{"formula": "monoclinic In₃Ga₂Sn₂", "sg": "#12", "case": "(100)-oriented surface, 10.2 Å slab", "xc": "PBEsol", "calculated VBM–CBM gap [eV]": 0.00}
{"formula": "Pd6InBi2", "case": "(10-10) film, about 13 Å thick (on the ordered crystal's own axes), with Ni for the outermost Pd", "xc": "HSE06", "DOS within ~0.2 eV of E_F [states/eV per atom]": 0.266}
{"formula": "orthorhombic antimony oxysulfide (Sb₂OS₂)", "sg": "#36", "xc": "r²SCAN", "m_e* [m_e]": 0.26}
{"formula": "orthorhombic BaSrZnP₂", "sg": "#36", "case": "(100)-oriented surface, 6.4 Å slab", "xc": "r²SCAN", "ionization potential (IP) [eV]": 3.66}
{"formula": "MgLa2O4", "sg": "Cmce", "case": "(110) surface, 7.5 Å film", "xc": "HSE06", "calculated minimum direct energy gap [eV]": 4.355}
{"formula": "monoclinic HfNbS₂Te₂", "sg": "#10", "xc": "rVV10", "remark": "without LO-TO splitting", "highest Γ-point phonon frequency [cm⁻¹]": 307}
{"formula": "orthorhombic Ti₂BN", "sg": "#63", "case": "(100)-oriented surface, 7.8 Å slab", "xc": "LDA", "WF [eV]": 3.81}
{"formula": "rhombohedral Pb₂CGe", "sg": "#160", "xc": "PBEsol", "volume [Å^3/atom]": 24.7}
{"formula": "HfTi2SiO8", "sg": "Imm2", "xc": "LDA", "m_e* [m_e]": 1.57}
{"formula": "tetragonal Ti₅WCo₄", "sg": "#123", "case": "(110)-oriented surface, 4.3 Å slab", "xc": "HISS", "WF [eV]": 4.25}
{"formula": "tetragonal Ti₈Nb", "sg": "#139", "case": "(001)-oriented surface, 6.0 Å slab", "xc": "PBEsol", "DOS within ~0.2 eV of E_F [states/eV per atom]": 1.959}
{"formula": "orthorhombic PdAg₂", "sg": "#62", "xc": "SOGGA", "DOS within ~0.4 eV of E_F [states/eV per atom]": 0.383}
{"formula": "Hf3ZrC2Sn2", "sg": "P3m1", "xc": "PET-MAD-S 1.6 (machine-learned potential)", "remark": "without LO-TO splitting", "highest Γ-point phonon frequency [cm⁻¹]": 566}
{"formula": "Ruddlesden-Popper Sr₃Fe₂O₇", "case": "N_O (site 1 of 3), substituted fraction x = 1/28", "xc": "r²SCAN", "substitution energy [eV]": 4.53}
{"formula": "CrGaB2O6", "sg": "R-3", "case": "H substituting for O, 1 in 24", "xc": "r²SCAN", "lattice parameter along the a axis [angstrom]": 4.597, "c-axis lattice parameter [angstrom]": 14.35, "mean shortest interatomic distance from the doping site [angstrom]": 1.243, "volumetric strain based on volume per atom [%]": 1.250}
{"formula": "orthorhombic Nb₂Co₃Cu", "sg": "#40", "xc": "MACE-MPA-0 (machine-learned potential)", "shear modulus (VRH average) [GPa]": 67.93, "E_Hill [GPa]": 184.0, "Poisson's ratio (Hill)": 0.354, "polycrystalline longitudinal sound velocity [km s⁻¹]": 5.751, "polycrystalline transverse sound velocity [km s⁻¹]": 2.733, "Debye temperature from elastic constants [K]": 389.6}
{"formula": "monoclinic Ru₄NiGe₅", "sg": "#12", "xc": "HSE06", "formation energy per atom [eV/atom]": -0.25}
{"formula": "tetragonal Nb₂Ir₉Rh", "sg": "#123", "xc": "LDA", "DOS within ~0.4 eV of E_F [states/eV per atom]": 0.784}
{"formula": "tetragonal ordered ZrPdCuGa₀.₅Al₀.₅", "sg": "#115", "case": "neutral Al_Ga, pure-element reservoirs, 32-atom supercell", "xc": "HSE06", "remark": "doubtful: it includes the strain energy of another functional's geometry", "E_f [eV]": -0.21}
{"formula": "monoclinic K₂CaSn₂S₄", "sg": "#12", "case": "(010)-oriented surface, 6.0 Å slab", "xc": "r²SCAN", "electron affinity [eV]": 2.18}
{"formula": "tetragonal ZrP₂S₆", "sg": "#84", "case": "Sn_P, substituted fraction x = 1/8", "xc": "r²SCAN+rVV10", "calculated maximum bandgap in the neighbourhood of the Fermi energy [eV]": 1.829, "calculated HOMO-LUMO energy gap ΔE_HL [eV]": 0.000}
{"formula": "monoclinic Mg₅Sn₂", "sg": "#15", "case": "neutral Mg_Sn, 28-atom supercell, Mg-rich conditions", "xc": "LDA", "remark": "doubtful: it includes the strain energy of another functional's geometry", "E_f [eV]": 0.24}
{"formula": "tetragonal Au₃SnSb₂", "sg": "#139", "case": "neutral Vac_Au (next to 2 Sb and 4 Sn), 30-atom simulation cell", "xc": "LDA", "DOS within ~0.4 eV of E_F [states/eV per atom]": 0.485}
{"formula": "tetragonal CaSn₂S₃", "sg": "#139", "case": "(110)-oriented surface, 5.7 Å slab", "xc": "HSE06", "electron affinity [eV]": 2.35}